First-principles data

When the v(C)–v(C) complex in 4H-silicon carbide (kk configuration on C sites, total magnetic moment 0 μ_B for q = 0 and 1 μ_B for q = -1) is calculated with DD-r2SCAN + one-dimensional multiphonon theory with HSE06 coupling (remark: from an extrapolated curve; such values missed their lab check badly, and real capture can be far faster), the σ_n (direct multiphonon, 300 K, q = 0) is 5.7e-17 cm². When the v(Si)–As(Si) complex in silicon (Si) (spin magnetic moments of 0 and 1 μB in charge states +1 and 0, respectively) is calculated with HISS + one-dimensional multiphonon theory with HSE06 coupling (remark: such values missed their lab check badly, and real capture can be far faster), the σ_p(T = 300 K) for direct multiphonon capture of a hole at a defect of charge 0 is 1.4e-14 cm². We ran DD-r2SCAN + one-dimensional multiphonon theory with HSE06 coupling on F on O's site next to a vacancy of O in monoclinic HfO2 [P21/c] (on the O site with 3 Hf neighbours at a mean 2.08 Å and the O site with 3 Hf neighbours at a mean 2.08 Å, net spin 0 μB at charge +3 and 1 μB at charge +2) (remark: the pair isn't bound at some charges; from an extrapolated curve; other routes probably dominate; such values missed their lab check badly, and real capture can be far faster) and found that its σ_n (direct multiphonon, 300 K, q = +3) is 2.5e-18 cm². We ran HSE06 + one-dimensional multiphonon theory on W(Ga) in gallium nitride (GaN) (spin magnetic moments of 1 and 2 μB in charge states +2 and +1, respectively) (remark: other routes probably dominate; such values missed their lab check badly, and real capture can be far faster) and found that its σ_n (direct multiphonon, 300 K, q = +2) is 1.3e-16 cm², its σ_n (direct multiphonon, 150 K, q = +2) is 1.4e-16 cm², its σ_n (direct multiphonon, 450 K, q = +2) is 1.8e-16 cm², its electron capture coefficient C_n at 300 K by direct multiphonon capture, initial charge state +2 is 3.4e-09 cm³/s and its activation energy of the electron capture cross-section near 300 K, charge state +2 is 0.01 eV. We ran HISS + one-dimensional multiphonon theory with HSE06 coupling on Ag(Ga) in IGZO (InGaZnO4) [P2/m] (cation-ordered cell, M = 1 μB at charge +1, M = 0 μB at charge 0) (remark: other routes probably dominate; such values missed their lab check badly, and real capture can be far faster) and found that its σ_n (direct multiphonon, 300 K, q = +1) is 2e-22 cm² and its σ_p(T = 300 K) for direct multiphonon capture of a hole at a defect of charge 0 is 5.4e-17 cm². When B on Si's site in β-Si3N4 [P63/m] (net spin 1 μB at charge 0 and 0 μB at charge -1) is calculated with r2SCAN + one-dimensional multiphonon theory with HSE06 coupling (remark: from an extrapolated curve; near or past the s-wave limit, so it only shows fast capture; such values missed their lab check badly, and real capture can be far faster), the σ_p(T = 300 K) for direct multiphonon capture of a hole at a defect of charge -1 is 1.2e-13 cm². When O(i) in α-alumina [R-3c] (spin magnetic moments of 1 and 0 μB in charge states -1 and -2, respectively) is calculated with HISS + one-dimensional multiphonon theory with HSE06 coupling (remark: one charge is never the lowest (negative U); other routes probably dominate; depends on where the coupling is taken; such values missed their lab check badly, and real capture can be far faster), the σ_n (direct multiphonon, 300 K, q = -1) is 6.1e-24 cm². We ran HISS + one-dimensional multiphonon theory with HSE06 coupling on In(Zr) in baddeleyite (zirconia) (spin magnetic moments of 2 and 1 μB in charge states +1 and 0, respectively) (remark: the same atoms are lower as another defect; the carrier changes its orbital on the way; the host also self-traps holes; from an extrapolated curve; near or past the s-wave limit, so it only shows fast capture; such values missed their lab check badly, and real capture can be far faster) and found that its σ_p(T = 300 K) for direct multiphonon capture of a hole at a defect of charge 0 is 2.7e-14 cm².